DFT results

crystal  space group  system  functional  remark  result
alpha-Al2O3  R-3c  Y on Al's site next to interstitial O, charge +1, spin 1/2, about C1 symmetry, nucleus: Al with 6 O at 1.79 to 2.09 Å, 2.71 Å from the atom with the most spin  DD-PBE0 on HSE06 geometries  -  ²⁷Al nuclear quadrupole coupling constant (NQCC) 4.33 MHz; Voronoi spin population of the atom 0.001 electrons
wurtzite AlN  P6₃mc  pair made of aluminum-site silicon and aluminum-site titanium, charge 0, spin 1, about C1 symmetry, nucleus: Al with 4 N at 1.85 to 1.91 Å, 2.95 Å from the atom with the most spin  HSE06  -  ²⁷Al nuclear quadrupole coupling constant (NQCC) 1.49 MHz; quadrupolar asymmetry parameter ηQ 0.71; Voronoi spin population of the atom 0.016 electrons; s-orbital spin population in the atom's PAW sphere 0.002 electrons; d contribution to the site's PAW-sphere spin magnetisation 0.004 electrons
sinoite (Si₂N₂O)  -  pair made of silicon-site aluminum and silicon-site aluminum, charge +1, spin 3/2, about C1 symmetry, nucleus: Al with 1 O at 1.67 Å and 3 N at 1.79 to 1.89 Å, part of the defect, 1.88 Å from the atom with the most spin  r²SCAN on HSE06 geometries  -  ²⁷Al nuclear quadrupole coupling constant (NQCC) -9.79 MHz; Voronoi spin population of the atom -0.008 electrons
β-Si3N4  P63/m  Al on Si's site next to Si on N's site, charge +1, spin 1/2, on the N site with 3 Si at a mean 1.73 Å, about C1 symmetry, nucleus: Al with 3 N at 1.77 to 1.79 Å and 1 Si at 2.49 Å, part of the defect, 2.49 Å from the atom with the most spin  HSE06  this charge is never the stable one  ²⁷Al nuclear quadrupole coupling constant (NQCC) 24.7 MHz; quadrupolar asymmetry parameter ηQ 0.24; Voronoi spin population of the atom 0.096 electrons; l = 1 component of the spin population in the atom's PAW sphere 0.016 electrons; d contribution to the site's PAW-sphere spin magnetisation 0.020 electrons
HfZrO4  Pc  Al on Hf's site next to Ti on Hf's site, polar orthorhombic phase, Hf and Zr in alternate (001) planes, charge -2, spin 1/2, about C1 symmetry, nucleus: Al with 6 O at 1.89 to 2.10 Å, part of the defect, 3.61 Å from the atom with the most spin  r²SCAN on HSE06 geometries  -  ²⁷Al nuclear quadrupole coupling constant (NQCC) -6.11 MHz; Voronoi spin population of the atom 0.000 electrons